DFT results

formula & lab value & theory & remark & result \\
\hline
a-Al$_{0.7}$Si$_{0.3}$N$_{1.1}$ deposited on 4H-SiC & - & r2SCAN with hybrid band edges & a learned potential made the glass; this method failed a lab check: barrier for electrons & electron barrier 0.892 eV \\
interface between Cu(111) and rutile-structured SnO$_{2}$(100) & Cu on SnO2: Schottky barrier for electrons = 0.47 eV (298 K, photoresponse) & r2SCAN+rVV10 with HSE06 band edges & - & electron barrier -0.148 eV \\
TaSi2 on BeTe(110) & - & r2SCAN with HSE06 band edges & this method failed a lab check: a barrier's change between two contacts on one III–V crystal; this method failed a lab check: a barrier's change between two nitrides or other such compounds on Si or Ge & electron barrier 1.59 eV; hole barrier 0.823 eV \\
Fm$\bar{3}$m Al(111) on top of R$\bar{3}$c Cr$_{2}$O$_{3}$(0001) & - & r2SCAN+rVV10 with HSE06 band edges & this method failed a lab check: a barrier's change between two metals on one substrate & electron barrier 1.56 eV; hole barrier 2.99 eV \\
Pm$\bar{3}$m HoTl(110) on top of P6$_{3}$mc AlN(11$\bar{2}$0) & - & r2SCAN+rVV10 with HSE06 band edges & this method failed a lab check: a barrier's change between two metals on one substrate; 4f levels left out & electron barrier 2.41 eV; hole barrier 3.23 eV \\
P$\bar{6}$m2 WN(0001) on top of Fm$\bar{3}$m Li$_{2}$Te(111) & - & r2SCAN+rVV10 with HSE06 band edges & this method failed a lab check: a barrier's change between two metals on one substrate & electron barrier 2.63 eV; hole barrier 0.290 eV \\
interface between Ir(111) and wolframite-structured MgWO$_{4}$(010) & - & r2SCAN+rVV10 with HSE06 band edges & - & electron barrier 1.21 eV \\
I4/mmm Gd$_{2}$BiO$_{2}$(001) on top of Fm$\bar{3}$m NaCl(100) & - & r2SCAN+rVV10 with HSE06 band edges & this method failed a lab check: a barrier's change between two metals on one substrate; 4f levels left out & electron barrier 0.770 eV; hole barrier 5.92 eV \\
Cmcm TiSi$_{2}$(010) on top of P2$_{1}$/c HfO$_{2}$(10$\bar{1}$), lattice match 2 & - & r2SCAN+rVV10 with HSE06 band edges & this method failed a lab check: a barrier's change between two metals on one substrate & electron barrier 1.51 eV; hole barrier 4.16 eV \\
Im$\bar{3}$m K(100) on top of Pm$\bar{3}$m KMgF$_{3}$(100) & - & r2SCAN+rVV10 with HSE06 band edges & this method failed a lab check: a barrier's change between two metals on one substrate & electron barrier 1.72 eV; hole barrier 8.07 eV \\
interface between V(110) and X2 oxyorthosilicate-structured Y$_{2}$SiO$_{5}$($\bar{1}$11) & - & r2SCAN+rVV10 with HSE06 band edges & - & electron barrier 1.54 eV \\
Cmcm ZrGe2(010) on I41/amd TiO2(112) & - & r2SCAN+rVV10 with HSE06 band edges & this method failed a lab check: a barrier's change between two metals on one substrate & electron barrier 0.196 eV; hole barrier 3.40 eV \\
a-Al$_{0.7}$Sr$_{0.3}$O$_{1.35}$ deposited on GaN & - & r2SCAN with hybrid band edges & a learned potential made the glass; this method failed a lab check: barrier for electrons & electron barrier 2.21 eV \\
Fm-3m Pt(110) on F-43m SiGe(110) & - & r2SCAN+rVV10 with HSE06 band edges & this method failed a lab check: a barrier's change between two metals on one substrate & electron barrier 1.01 eV; hole barrier -0.00641 eV \\
P6$_{3}$/mmc Ti(10$\bar{1}$0) on top of Fm$\bar{3}$m CaS(100) & - & r2SCAN+rVV10 with HSE06 band edges & this method failed a lab check: a barrier's change between two metals on one substrate & electron barrier 0.326 eV; hole barrier 3.07 eV \\
1L-SnS supported on HfSiS & - & r2SCAN+rVV10 with HSE06 band edges & this method failed a lab check: a barrier's change between two contacts, against spectra & electron barrier 1.58 eV; hole barrier 0.562 eV \\
Rh2Si on ZnS(110) & - & r2SCAN with HSE06 band edges & this method failed a lab check: a barrier's change between two contacts on one III–V crystal; this method failed a lab check: a barrier's change between two nitrides or other such compounds on Si or Ge & electron barrier 1.35 eV; hole barrier 2.00 eV \\
Ag/AlP(001) stack & - & r2SCAN with HSE06 band edges & this method failed a lab check: a barrier's change between two contacts on one III–V crystal; this method failed a lab check: a barrier's change between two nitrides or other such compounds on Si or Ge & electron barrier 0.889 eV; hole barrier 1.37 eV \\
P4/mbm Mo3B2(100) on F-43m AlSb(100), fit 2 & - & r2SCAN+rVV10 with HSE06 band edges & this method failed a lab check: a barrier's change between two metals on one substrate & electron barrier 0.952 eV; hole barrier 0.602 eV \\
Fm$\bar{3}$m Cu(100) on top of I4$_{1}$/a CaWO$_{4}$(001) & - & r2SCAN+rVV10 with HSE06 band edges & this method failed a lab check: a barrier's change between two metals on one substrate & electron barrier 0.699 eV; hole barrier 4.88 eV \\
1L-MoSSe (S side down) supported on Y(10$\bar{1}$0) & - & r2SCAN+rVV10 with HSE06 band edges & the sheet didn't stay whole; this method failed a lab check: a barrier's change between two contacts, against spectra & electron barrier 0.758 eV; hole barrier 1.19 eV \\
Fm$\bar{3}$m Al(100) on top of P6$_{3}$mc ZnO(10$\bar{1}$0) & Al on ZnO: Schottky barrier for electrons = 0 eV (single crystal, nonpolar face, vacuum-cleaved) & r2SCAN+rVV10 with HSE06 band edges & this method failed a lab check: a barrier's change between two metals on one substrate & electron barrier -0.168 eV; hole barrier 2.69 eV \\
Pnma SrNbO3(010) on Pnma SrZrO3(010) & - & r2SCAN+rVV10 with HSE06 band edges & this method failed a lab check: a barrier's change between two metals on one substrate & electron barrier 0.665 eV; hole barrier 4.64 eV \\
Fm$\bar{3}$m Co$_{2}$FeAl(100) on top of R$\bar{3}$m CuAlO$_{2}$(01$\bar{1}$2) & - & r2SCAN+rVV10 with HSE06 band edges & this method failed a lab check: a barrier's change between two metals on one substrate & electron barrier 1.42 eV; hole barrier 2.08 eV \\
P2$_{1}$/m MoTe$_{2}$(001) on top of R$\bar{3}$m BaTiF$_{6}$(11$\bar{2}$0) & - & r2SCAN+rVV10 with HSE06 band edges & this method failed a lab check: a barrier's change between two metals on one substrate & electron barrier 0.704 eV; hole barrier 5.93 eV \\
interface between Cr(110) and rhombohedral trifluoride-structured AlF$_{3}$(11$\bar{2}$0) & - & r2SCAN+rVV10 with HSE06 band edges & - & electron barrier 3.33 eV \\
Ti$_{5}$Ge$_{3}$/InAs(110) stack & - & r2SCAN with HSE06 band edges & this method failed a lab check: a barrier's change between two contacts on one III–V crystal; this method failed a lab check: a barrier's change between two nitrides or other such compounds on Si or Ge & electron barrier -0.248 eV; hole barrier 0.498 eV \\
Fm$\bar{3}$m NiSi$_{2}$(110) on top of R$\bar{3}$m B$_{6}$P(01$\bar{1}$2) & - & r2SCAN+rVV10 with HSE06 band edges & this method failed a lab check: a barrier's change between two metals on one substrate & electron barrier 1.29 eV; hole barrier 1.91 eV \\
V$_{3}$Ge/Ge(100) stack & - & r2SCAN with HSE06 band edges & - & electron barrier 0.578 eV; hole barrier 0.0748 eV \\
Ccce AuSn$_{4}$(010) on top of P2$_{1}$/c HfO$_{2}$(11$\bar{1}$) & - & r2SCAN+rVV10 with HSE06 band edges & this method failed a lab check: a barrier's change between two metals on one substrate & electron barrier 1.58 eV; hole barrier 4.09 eV \\
P4$_{2}$/mnm RuO$_{2}$(110) on top of P6$_{3}$mc AlN(10$\bar{1}$0) & - & r2SCAN+rVV10 with HSE06 band edges & this method failed a lab check: a barrier's change between two metals on one substrate & electron barrier 3.74 eV; hole barrier 1.90 eV \\
Pbcn FeAl$_{3}$Si$_{2}$(001) on top of Fm$\bar{3}$m MgO(100), lattice match 2 & - & r2SCAN+rVV10 with HSE06 band edges & this method failed a lab check: a barrier's change between two metals on one substrate & electron barrier 2.48 eV; hole barrier 4.21 eV \\